Calculated properties

Pd2Al3 (space group P-3m1), free-standing 3 nm thick (10-10) film, 25 atomic layers, both faces Al-terminated by r²SCAN -> relaxed interlayer distance between layers 1 and 2 from the top 1.175 angstrom, relaxed interlayer distance between layers 2 and 3 from the top 1.214 angstrom, relaxed interlayer distance between layers 3 and 4 from the top 1.165 angstrom
intermetallic TiAl (space group P4/mmm), isolated 2.31 nm thick (111) slab, 10-atomic-layer film, indexed in the four-atom cell setting by r²SCAN (remark: magnetic here, unlike the bulk, perhaps spuriously) -> relaxed interlayer distance between layers 1 and 2 from the top 2.308 angstrom, relaxed interlayer distance between layers 2 and 3 from the top 2.317 angstrom, relaxed interlayer distance between layers 3 and 4 from the top 2.311 angstrom